DFT results

Compound & Case & Theory & Result \\
\hline
TiTaSi$_{4}$ & thin film exposing the (110) face, ≈8-Å-thick layer, indices in the ordered crystal's lattice basis & LDA & WF 4.5 eV \\
cubic calcium fluoride & oxygen on the fluorine site, 1 out of 16 & LDA & total spin magnetic moment of the cell 1 μB; maximum spin magnetic moment on a single atom 0.662 μB \\